Computed values

r²SCAN+rVV10 predicts that a C atom (bonded to 3 H and Al, and to Ru of the surface; one of 2 alike) of intact adsorbed AlMe3 on clean (110) surface of RuAl (coverage 1.00 per nm²) has a smallest bond length d(C–H) of 1.09 angstrom, a max. C-H bond distance of 1.11 angstrom, a C–Al bond length of 2.13 angstrom, a C–Ru(surf) bond length of 2.33 angstrom and a perpendicular height above the outermost heavy atom of the adsorbate-free substrate of 2.5 angstrom.
r²SCAN+rVV10 predicts that a C atom (bonded to 2 H, C and Ga; C-C 1.53 Å, C-Ga 1.98 Å) of intact adsorbed GaEt3 on clean (-111)-oriented monoclinic HfO2 surface (coverage 0.76 per nm²) has a smallest bond length d(C–H) of 1.09 angstrom, a max. C-H bond distance of 1.10 angstrom and a perpendicular height above the outermost heavy atom of the adsorbate-free substrate of 2.9 angstrom.
r²SCAN+rVV10 predicts that a C atom (bonded to 3 H and C; one of 2 alike) of intact adsorbed AlMe2(OiPr) on clean (100) surface of TiN (coverage 0.86 per nm²) has a smallest bond length d(C–H) of 1.09 angstrom, a max. C-H bond distance of 1.10 angstrom, an interatomic distance between bonded C atoms of 1.52 angstrom and a perpendicular height above the outermost heavy atom of the adsorbate-free substrate of 3.2 angstrom.
r²SCAN+rVV10 predicts that a C atom (bonded to 3 H and C; one of 3 alike) of intact adsorbed AlEt3 on trimethylsilylated α-cristobalite SiO2(101) (2.4 OSiMe3/nm², 2.4 OH/nm²) (coverage 0.61 per nm²) (remark: one of several forms of this termination) has a smallest bond length d(C–H) of 1.09 angstrom, a max. C-H bond distance of 1.10 angstrom, an interatomic distance between bonded C atoms of 1.53 angstrom and a perpendicular height above the outermost heavy atom of the adsorbate-free substrate of 0.9 angstrom.
r²SCAN+rVV10 gives a C atom (bonded to 3 H and Al, and to Rh of the surface) of intact adsorbed AlMeCl2 on bare Rh(111) (coverage 1.01 per nm²) a smallest bond length d(C–H) of 1.09 angstrom, a max. C-H bond distance of 1.11 angstrom, a C–Al bond length of 2.25 angstrom, a C–Rh(surf) bond length of 2.16 angstrom and a perpendicular height above the outermost heavy atom of the adsorbate-free substrate of 2.3 angstrom.
r²SCAN+rVV10 gives a C atom (bonded to 2 H and C, and to Ru of the surface; one of 2 alike) of intact adsorbed C2H4 on Ru(0001)-p(2×2)-O (θ = 1/4, hcp sites) (coverage 0.99 per nm²) a smallest bond length d(C–H) of 1.08 angstrom, a max. C-H bond distance of 1.09 angstrom, an interatomic distance between bonded C atoms of 1.40 angstrom, a C–Ru(surf) bond length of 2.27 angstrom and a perpendicular height above the outermost heavy atom of the adsorbate-free substrate of 1.1 angstrom.
r²SCAN+rVV10 predicts that a C atom (in C2H6N; bonded to 3 H and N; 1.7 Å above the adsorbate-free surface's top heavy atom) of reacted Sn(NMe2)4 (split into C6H18N3Sn (on Si) and C2H6N (on Si)) on clean Si(100)-p(2×2) with buckled dimers (coverage 0.85 per nm²) (remark: other products may be lower) has a smallest bond length d(C–H) of 1.09 angstrom, a max. C-H bond distance of 1.10 angstrom and a C–N bond length of 1.45 angstrom.
r²SCAN+rVV10 predicts that a C atom (in C4H10Ga; bonded to 3 H and C; C-C 1.52 Å) of reacted GaEt3 (split into C4H10Ga (on W) and C2H5 (on W)) on clean (110) surface of tungsten (coverage 0.88 per nm²) (remark: other products may be lower) has a smallest bond length d(C–H) of 1.09 angstrom, a max. C-H bond distance of 1.10 angstrom and a perpendicular height above the outermost heavy atom of the adsorbate-free substrate of 3.5 angstrom.
r²SCAN+rVV10 predicts that a C atom (in C3H7Cl2Si; bonded to 2 H, C and Si) of the adsorbed product of the step O-H* + Si(nPr)Cl3 → O-Si(nPr)Cl2* + HCl on hydroxylated α-Al2O3(0001) termination with 15.3 μ-OH/nm² (coverage 0.73 per nm²) (remark: the product may have lower forms) has a smallest bond length d(C–H) of 1.09 angstrom, a max. C-H bond distance of 1.10 angstrom, an interatomic distance between bonded C atoms of 1.53 angstrom, a C–Si bond length of 1.86 angstrom and a perpendicular height above the outermost heavy atom of the adsorbate-free substrate of 2.7 angstrom.
r²SCAN+rVV10 predicts that a C atom (in C2H6N; bonded to 3 H and N; C-N 1.46 Å) of reacted Ta(NMe2)5 (split into C8H24N4Ta (on Mo and O) and C2H6N (on Mo)) on O-covered Mo(110) (0.50 ML, threefold sites, 2×1) (coverage 0.89 per nm²) (remark: other products may be lower) has a smallest bond length d(C–H) of 1.09 angstrom, a max. C-H bond distance of 1.11 angstrom and a perpendicular height above the outermost heavy atom of the adsorbate-free substrate of 1.4 angstrom.
r²SCAN+rVV10 predicts that a C atom (bonded to 3 H and N; one of 10 alike) of intact adsorbed Ta(NMe2)5 on bare a-InGaZnO4 surface (coverage 0.86 per nm²) (remark: one small patch, and a learned potential made the glass; partly dissociated, with a bond stretched by over 18%; at best metastable, as a reacted form is lower; a bond of the surface opens) has a smallest bond length d(C–H) of 1.09 angstrom, a max. C-H bond distance of 1.10 angstrom, a C–N bond length of 1.45 angstrom and a perpendicular height above the outermost heavy atom of the adsorbate-free substrate of 2.8 angstrom.
r²SCAN+rVV10 gives a C atom (in C9H17N2Zr; bonded to 3 H and N; one of 4 alike) of the adsorbed product of the step O-H* + ZrCp(NMe2)3 → O-Zr(C5H5)(NMe2)2* + HNMe2 on hydroxylated hexagonal La2O3(0001), with 10.0 OH per nm² (coverage 0.83 per nm²) (remark: one of several forms of this termination; the surface is metastable, as it has a lower form; the product may have lower forms) a smallest bond length d(C–H) of 1.09 angstrom, a max. C-H bond distance of 1.11 angstrom, a C–N bond length of 1.44 angstrom and a perpendicular height above the outermost heavy atom of the adsorbate-free substrate of 1.8 angstrom.
r²SCAN+rVV10 predicts that a C atom (in C13H17HfO; bonded to 3 H and O) of the adsorbed product of the step N-H* + Hf(MeCp)2Me(OMe) → N-Hf(MeCp)2(OMe)* + CH4 on (0001) surface of β-Si3N4 with NH2 and NH coverages of 6.0 and 6.0 nm⁻² (coverage 0.67 per nm²) (remark: the product may have lower forms) has a smallest bond length d(C–H) of 1.09 angstrom, a max. C-H bond distance of 1.10 angstrom, a C–O bond length of 1.40 angstrom and a perpendicular height above the outermost heavy atom of the adsorbate-free substrate of 2.9 angstrom.
r²SCAN+rVV10 gives a C atom (bonded to 2 H and C, and to Ni of the surface; one of 2 alike) of intact adsorbed C2H4 on clean (110) surface of NiAl (coverage 1.08 per nm²) a smallest bond length d(C–H) of 1.08 angstrom, a max. C-H bond distance of 1.09 angstrom, an interatomic distance between bonded C atoms of 1.42 angstrom, a C–Ni(surf) bond length of 2.07 angstrom and a perpendicular height above the outermost heavy atom of the adsorbate-free substrate of 2.1 angstrom.
r²SCAN+rVV10 gives a C atom (bonded to 3 H and N; one of 2 alike) of intact adsorbed SiMe3(NMe2) on clean (111) surface of copper (coverage 1.14 per nm²) a smallest bond length d(C–H) of 1.09 angstrom, a max. C-H bond distance of 1.10 angstrom, a C–N bond length of 1.48 angstrom and a perpendicular height above the outermost heavy atom of the adsorbate-free substrate of 2.9 angstrom.
r²SCAN+rVV10 predicts that a C atom (bonded to 2 H and 2 C) of gaseous trimethoxy(propyl)silane (Si(nPr)(OMe)3) (isolated molecule) has a smallest bond length d(C–H) of 1.09 angstrom, a max. C-H bond distance of 1.10 angstrom, a shortest C–C bond length of 1.52 angstrom and a longest C–C bond of 1.53 angstrom.